Computed values

Ti$_{6}$AsN$_{4}$ (Cmcm, No. 63) | r2SCAN | zz component of the As electric-field-gradient tensor in its principal axis system: -4.97 ×10²¹ V/m² | asymmetry parameter of the electric field gradient at As: 0.68 | As NQCC (absolute value): 37.4 MHz | maximum arsenic nuclear quadrupole resonance (NQR) frequency: 20.1 MHz